- reaction Mo(PhMe)2* → Mo(PhMe)* + PhMe* on Mo(110) precovered with 9.1 O per nm², 1.75 nm² cell: r²SCAN+rVV10//rev-vdW-DF2 (remark: the same calculation in rev-vdW-DF2 missed its lab check on clean surfaces' barriers; the barrier may be too high, as the path starts above the reactants' lowest state; the path may rise further; any barrier to entering the layer is left out; only an estimate, as no saddle converged) E_TS relative to the gas-phase reactant -0.36 eV
- reaction Ir(C2H4)2(Cp)* → Ir(cyclo[CCHCHCHCH])(C2H4)2* + H* on Ir(111) precovered with 3.7 NH per nm², 1.61 nm² cell: rev-vdW-DF2 (remark: this method missed its lab check on clean surfaces' barriers; the layer has a lower arrangement that the search missed; the layer rearranges into a lower form than its reference; the search may have missed a lower arrangement of the layer; any barrier to entering the layer is left out) E_TS relative to the gas-phase reactant -0.58 eV
- CH3CH2I* → CH2CH2I* + H* on Rh(111) precovered with 6.0 Cl/nm², 1.01 nm² cell: RPBE//rev-vdW-DF2 (remark: any barrier to entering the layer is left out) E_TS relative to the gas-phase reactant 1.72 eV
- HCHO* dissociation to CH2* + O* on PF3/Ru(0001) with 2.9 PF3 species/nm², 1.02 nm² cell: r²SCAN+rVV10//rev-vdW-DF2 (remark: the same calculation in rev-vdW-DF2 missed its lab check on clean surfaces' barriers; any barrier to entering the layer is left out) E_TS relative to the gas-phase reactant -0.71 eV